MnRuCuAl2 in I4mm, substrate: TiN(001) by r2SCAN meta-GGA → strain ε at the optimal simple lattice match with TiN(001) 1.7 %, strain ε of the best symmetry-retaining coincidence lattice with TiN(001) 1.7 %, ε_misfit for the best simple lattice match to TiN(001) without symmetry breaking 1.7 %, minimum matching area on TiN(001) within 2% lattice mismatch 9.00 Å²